{"formula": "clean Si(100)-p(2×2) surface with buckled dimers", "case": "etch step SOCl2(g) → Cl (on 1 Si) + SOCl (on 1 Si) (SOCl2 breaking its S-Cl bond), cell area 1.18 nm²", "xc": "RPBE//r2SCAN+rVV10", "remark": "not checked against measurements", "initial-state adsorption energy Ead (negative for binding) [eV]": -0.52, "E(product) − E(separated reactants) [eV]": -1.82, "net energy change from non-interacting reactants to product at the preferred site among those tested [eV]": -2.04}
{"formula": "SiO2(101) surface in the α-cristobalite phase with a silanol number of 4.9 OH/nm² (single silanols)", "case": "etch step (*O)3TiF + H2O(g) → (*O)2TiF(OH)···*OH (H2O adding across the Ti-O back bond; Ti in place of the reacting Si atom), cell area 1.63 nm²", "xc": "HSE06-D3(BJ)//r2SCAN+rVV10", "remark": "not checked against measurements", "initial-state adsorption energy Ead (negative for binding) [eV]": -0.58, "E(product) − E(separated reactants) [eV]": -0.07, "net energy change from non-interacting reactants to product at the preferred site among those tested [eV]": -0.32}
{"formula": "clean 2×1 Ge(001) with all top-layer sites occupied by silicon", "case": "reaction SiH4(g) → SiH3* + H* (dissociative adsorption) at the two atoms of one dimer (bare Si and bare Si), 2.56 nm² supercell", "xc": "rev-vdW-DF2//r2SCAN+rVV10", "remark": "not checked against measurements", "pre-reaction adsorption energy, negative when bound [eV]": -0.30, "energy of the product relative to the separated reactants [eV]": -1.91}
{"formula": "Ge(100)-(2×1), with one H on each dimer atom", "case": "etch step (*Ge)2(*GeH)GeF + HCl(g) → (*Ge)2GeClF + *GeH2 (HCl breaking the Ge-Ge dimer bond), 1.28 nm² cell", "xc": "rev-vdW-DF2//r2SCAN+rVV10", "remark": "not checked against measurements", "initial-state adsorption energy Ead (negative for binding) [eV]": -0.33, "E(product) − E(separated reactants) [eV]": -0.71}
{"formula": "beta-Si3N4 (0001) surface, 6.0 NH2/nm² + 6.0 NH/nm²", "case": "reaction N-SiH2Cl* + NH3 → N-SiH2(NH2)* + HCl (co-reactant's ligand exchange; following N-H* + SiH2Cl2 → N-SiH2Cl* + HCl; the grafted Si is bonded to one NH of the surface), 1.50 nm² supercell", "xc": "r2SCAN+rVV10", "remark": "not checked against measurements", "pre-reaction adsorption energy, negative when bound [eV]": -0.32, "reaction energy from separated reactants to separated products [eV]": 0.61, "reaction energy to the adsorbed product state, referenced to the separated reactants, before desorption [eV]": -0.02, "E_des of the gaseous product [eV]": 0.63}